[DFT-PBEsol] HfZrMoZn(110) (No. 99), 4.8 Å thick film: surface energy per unit area = 2.0 J/m^2
[r2SCAN+D3(BJ)] Y₃Pd₂(100) (No. 127), 7.7 Å thick film: surface energy per unit area = 1.5 J/m^2
[MS0] ordered MgSe₀.₈Te₀.₂(100) (No. 119), 8.6 Å thick film (remark: doubtful: it includes the strain energy of another functional's geometry): surface energy per unit area = 0.5 J/m^2
[DFT-r2SCAN] CaMgIn (P4/nmm), (100) surface, 17.8 Å film: surface energy per unit area = 0.8 J/m^2